{"formula": "3C-silicon carbide", "sg": "F-43m, no. 216", "case": "Fe-for-Si substitution (Fe_Si), charge state -1, 5 unpaired electrons, free-carrier scattering neglected, defect concentration 1 × 10²⁰ cm⁻³", "xc": "PBEsol (partly with r²SCAN force constants) + T-matrix and Boltzmann transport", "remark": "the same calculation in r2SCAN missed its lab check on dopants that give free carriers; the defect's scattering is probably a little low; leaves out scattering by the defect's spin or reorientation; may not be converged in the phonon mesh", "lattice thermal conductivity at 300 K (with only the defect's force-constant change) [W/(m K)]": 329}